ωB97M-V//r²SCAN+rVV10 run on amorphous Si3N4 with 4.3 NH2 and 4.3 NH per nm², reaction N-[C4H8O]* + Ru(EtCp)2 → N-Ru(EtCp)* + [C4H8O]EtCp* (Ru(EtCp)2 = bis(ethylcyclopentadienyl)ruthenium) at a full inhibitor layer of butanal (bound by butanal → C4H8O*; 0.9 per nm²), 1.16 nm² cell (remark: not checked against measurements; a structure isn't fully relaxed; from a constrained structure, not a true saddle; its edge-sharing tetrahedra may be unusually reactive; one patch of a glass that a learned potential made; the slab has a lower form) finished: ETS relative to the separated reactants = 5.22 eV, ΔE‡ (from the adsorbed state) = 6.42 eV
TASK on r²SCAN+rVV10 geometries run on tetragonal (P4mm) PbTiO3(001) sandwiched between short-circuited Pt(001) electrodes, 17 cation planes thick, ending in PbO, fcc Pt strained to fit the film, abrupt single-domain model, with Sr in place of all the outermost cations at its top interface (remark: not checked against measurements; carriers spilled into the film in r2SCAN+rVV10, so barriers and fields reflect a pinned band edge, not the interface; such voltages were far off in lab checks, mostly with the wrong sign) finished: built-in voltage Vbi (top minus bottom electron barrier, D = 0) = -0.56 V
ωB97M-V/SMD//B3LYP-D4 run on second intermediate in Ge–O bond cleavage of GeCl2(OH)-OGeH3 (GeO2 cluster model) by HF in water, 3 further explicit waters, etchant at 1 mol/L, associative path; at this point: adduct finished: Wiberg bond index of the Ge–O bond to the leaving group = 0.46, IAO atomic charge at the Ge centre = 1.47 e, net atomic charge of the leaving O from IAO population analysis = -0.79 e, Wiberg bond index of the newly formed Ge–F bond = 0.52
r2SCAN meta-GGA run on Zr3Al (Pm-3m, No. 221), Va_Al center (remark: not checked against measurements) finished: migration volume ΔVm = 7.9 Å^3, attempt frequency from Vineyard theory = 170 THz, magnitude of the imaginary frequency at the saddle point = 3.9 THz
r²SCAN with HSE06 band edges run on baddeleyite-type hafnia, Li_i center, atoms exchanged with reservoirs of the pure elements (remark: a lower state may be missing; not checked against measurements) finished: E_form (EF at midgap) = -0.93 eV, energetically most favorable charge state, Fermi level halfway between VBM and CBM = 1 e
PBEsol + a Boltzmann size-effect model run on D022 VNi3, single-crystalline, specularity parameter p = 0, average over crystal orientations (remark: not checked against measurements; its bulk resistivity comes from a calculation that missed its lab check) finished: resistivity of a 5 nm wide square wire at 295 K = 37.4 uOhm cm, resistivity of a 10 nm wide square wire at 295 K = 25.4 uOhm cm, resistivity of a 20 nm wide square wire at 295 K = 19.3 uOhm cm, resistivity of a 50 nm wide square wire at 295 K = 15.8 uOhm cm
DFT (PBEsol) run on zinc-blende Si0.5Ge0.5, Zr_i center, ordered phase of the alloy, lowest-energy point on the hopping path (remark: not checked against measurements) finished: lowest principal elastic dipole moment at charge 0 (positive sign: defect expands the lattice) = 6.9 eV, intermediate eigenvalue of the elastic dipole tensor in charge state 0 (positive for lattice expansion) = 7.8 eV, elastic dipole tensor, max. principal value (q = 0, > 0 for expansion) = 7.8 eV
ωB97M-V//ωB97X-D3(BJ) run on gaseous Al(vinyl)2, name: divinylaluminium finished: Al 3p character of the orbital vacated on vertical ionization = 43 %, Al 3s character of the orbital vacated on vertical ionization = 29 %, C 2p character of the orbital vacated on vertical ionization = 12 %, H 1s character of the orbital vacated on vertical ionization = 5 %, C 2s character of the orbital vacated on vertical ionization = 5 %, fraction of the orbital vacated by vertical ionization not spanned by the occupied free-atom shells = 7 %